Calculated properties

OH-terminated β-Ga2O3(010) with 5.8 terminal and 5.8 bridging hydroxyls per nm², Ga atom (in CH3Ga; bonded to C, and to 4 O of the surface) of the adsorbed product of the step O-H* + O-GaMe2* → (O)2GaMe* + CH4 (earlier: GaMe3 binds at O-H and loses Me as CH4), 0.73 nm⁻² coverage
functional: HSE06 ΔSCF on r2SCAN+rVV10 geometries
remark: its lab check passed, but had no case like this; the product may have lower forms
core-level Ga 2p3/2 binding-energy shift (relative to the substrate's own line): -0.40 eV